We ran DFT (PBE) on orthorhombic Pd2NiCd in Pmm2 (alternating spin-up and spin-down (001) planes) (remark: doubtful: it includes the strain energy of another functional's geometry) and found that its ΔE relative to the ferromagnetic (FM) start is -0.14 meV per Ni atom.
We ran SCAN on rhombohedral NiPt in R-3m (NM calculation) (remark: doubtful: it includes the strain energy of another functional's geometry) and found that its ΔE relative to the ferromagnetic (FM) start is 164.4 meV per Ni atom.
We ran DFT (LDA) on Ni4SiPd3 in Pm (no spin) (remark: doubtful: it includes the strain energy of another functional's geometry) and found that its ΔE relative to the ferromagnetic (FM) start is -0.34 meV per Ni atom.
When gamma-Ni (alternating spin-up and spin-down (001) planes) is calculated with DFT (PBE) (remark: doubtful: it includes the strain energy of another functional's geometry), the ΔE relative to the ferromagnetic (FM) start is 55.41 meV per Ni atom.
We ran DFT (PBEsol) on tetragonal SrMgNi4O8 in I-4m2 (NM calculation) and found that its ΔE relative to the ferromagnetic (FM) start is 60.77 meV per Ni atom.
We ran DFT (PBEsol) on orthorhombic PdNiAg2 in Pmmm (alternating spin-up and spin-down (100) planes) (remark: doubtful: it includes the strain energy of another functional's geometry) and found that its ΔE relative to the ferromagnetic (FM) start is -4.57 meV per Ni atom.
We ran DFT (PBEsol) on ZnNi2O4 in Fd-3m (no spin) (remark: doubtful: it includes the strain energy of another functional's geometry) and found that its ΔE relative to the ferromagnetic (FM) start is 72.00 meV per Ni atom.
We ran DFT (LDA) on hexagonal Y3NiAlS7 in P6_3 (alternating spin-up and spin-down (0001) planes) (remark: doubtful: it includes the strain energy of another functional's geometry) and found that its ΔE relative to the ferromagnetic (FM) start is -72.27 meV per Ni atom.
We ran rVV10 on tetragonal BaNi2PAs in P4mm (alternating spin-up and spin-down (100) planes) (remark: doubtful: it includes the strain energy of another functional's geometry) and found that its ΔE relative to the ferromagnetic (FM) start is 6.80 meV per Ni atom.
When cubic Ag3CdNiSe4 in P-43m (NM calculation) is calculated with DFT (PBE) (remark: doubtful), the ΔE relative to the ferromagnetic (FM) start is 14.89 meV per Ni atom.
We ran PBE+U on cubic Ni2SiO4 in Fd-3m (NM calculation) (remark: doubtful: it includes the strain energy of another functional's geometry) and found that its ΔE relative to the ferromagnetic (FM) start is 2916 meV per Ni atom.
When monoclinic Pt3Ni4 in Cm (NM calculation) is calculated with DFT (r2SCAN) (remark: doubtful: it includes the strain energy of another functional's geometry), the ΔE relative to the ferromagnetic (FM) start is 135.9 meV per Ni atom.